Computed values

1. La2Zn3Ga2 (C2/m): DFT-PBEsol average volume per atom 20.7 Å³/atom
2. ZrCoSi3 (100) surface (Cmmm), slab thickness = 3.8 Å: DFT-HSE06 theoretical energy band gap 0.00 eV
3. Au2InSn2Sb (R3m), neutral Au-on-Sn antisite (next to 4 Au, 3 Sb and 3 Sn), 24-atom cell, from the pure elements: PET-MAD-S 1.6 (machine-learned potential) (remark: doubtful: it relaxed to a cell whose proportions differ from the given one's by over 8%) ΔEf 0.00 eV
4. CsCl-type LaAg (110) surface (Pm-3m), slab thickness = 13.3 Å: DFT-r2SCAN electronic DOS in a window of about ±0.2 eV centered on the Fermi energy 0.987 states/eV per atom
5. ScFe4P2 (P42/mnm), (100) surface, 10.2 Å film: DFT (LDA) (remark: doubtful: it includes the strain energy of another functional's geometry) surface formation energy 3.05 J/m²
6. NbGa (I4_1/amd): DFT-HSE06 electronic DOS in a window of about ±0.2 eV centered on the Fermi energy 0.207 states/eV per atom
7. KBaVF6 (P3m1), neutral Cu_i, 27 atoms per supercell: PBEsol+SOC total magnetic moment per cell 7 μ_B, max. atomic spin moment ms 2.242 μ_B, maximum absolute m_orb over all atomic sites 0.040 μ_B
8. Cs2RbMnO4 (100) surface (Imm2), slab thickness = 15.7 Å: DFT-HSE06 max. atomic spin moment ms 1.646 μ_B
9. ScCu5 (F-43m), Ti_Sc, 1 of 4 replaced: DFT-r2SCAN energy of substitution 0.87 eV
10. MgAu2AgAl2 (10-10) surface (P-3m1), slab thickness = 3.9 Å: DFT-r2SCAN surface formation energy 1.17 J/m²
11. La2YFe9 (R-3m), neutral Va_Fe (site 2 of 3), 36 atoms per supercell: DFT-PBEsol electronic DOS in a window of about ±0.4 eV centered on the Fermi energy 1.093 states/eV per atom, near-EF spin polarization -33.60 %, total magnetic moment per cell 50.76 μ_B, max. atomic spin moment ms 2.316 μ_B
12. Zr2InC (R-3m): DFT-r2SCAN cell length a 3.360 Å, c 22.53 Å
13. TaOI2, free-standing 2D crystal: DFT-r2SCAN electron affinity 4.04 eV
14. Ti6RuCu5 (010) surface (Cmm2), slab thickness = 19.6 Å: DFT (LDA) (remark: doubtful: it includes the strain energy of another functional's geometry) surface formation energy 2.22 J/m²
15. ordered Mo2.5W0.5Si (P-4m2): DFT-HSE06 average volume per atom 14.4 Å³/atom
16. Sc6SbAs3S2 (P-1), neutral N_i, 36 atoms per supercell: DFT-r2SCAN maximum host-atom displacement 0.475 Å
17. ordered Cs0.75Rb0.25Br (I4/mmm): DFT-HSE06 theoretical width of the largest electronic gap close to EF 5.417 eV, theoretical energy separation between the highest filled and lowest empty states 5.417 eV
18. ScRhTe (F-43m): DFT-r2SCAN average volume per atom 20.7 Å³/atom
19. Ba3Ru2NiO9 (P-3m1), Ir substituting for Ru, 1 in 4: mBEEF (remark: not the ground state; doubtful: it includes the strain energy of another functional's geometry) energy of substitution 1.83 eV
20. Sc3BiS6 (010) surface (P2_1/m), slab thickness = 5.6 Å: DFT-HSE06 electron affinity 4.17 eV
21. Fe4PtPd2Ni3 (P4mm): DFT-PBEsol electronic DOS in a window of about ±0.4 eV centered on the Fermi energy 0.933 states/eV per atom, near-EF spin polarization -42.41 %, max. atomic spin moment ms 2.818 μ_B
22. ScNiSi3 (100) surface (Cmmm), slab thickness = 7.6 Å: BEEF-vdW E_vac − EF 4.80 eV
23. MnNi5 (10-10) surface (P-62m), slab thickness = 11.1 Å: DFT-HSE06 magnetic moment per atom 1.38 μ_B/atom
24. AuNbS3 (Cmcm), neutral S_i, 30 atoms per supercell: OFR2 electronic DOS in a window of about ±0.4 eV centered on the Fermi energy 0.227 states/eV per atom